BiAlO3 (P4mm), Ti substituting for Al, 1 in 8 by r2SCAN+D3(BJ)-ATM (remark: doubtful: the moment doesn't fit the electron count, so bands are partly filled on this k-mesh) -> net spin moment of the cell 0.704 μB, largest spin moment on one atom 0.470 μB
CaZnIn (P-62m) by MACE-MPA-0 (machine-learned potential) -> lowest optical phonon at the zone centre (negative if imaginary) 53.15 cm⁻¹